Calculated properties

* bare W(110), bis(cyclopentadienyl)dihydridomolybdenum adsorbed on a full inhibitor layer of aniline (bound by aniline → C6H6N* + ½ H2; 2.7 per nm²), 1.48 nm² cell: r2SCAN+rVV10 interatomic distance of the closest molecule–inhibitor hydrogen–hydrogen pair 1.94 Å, adsorbate net charge from Bader analysis 0.02 e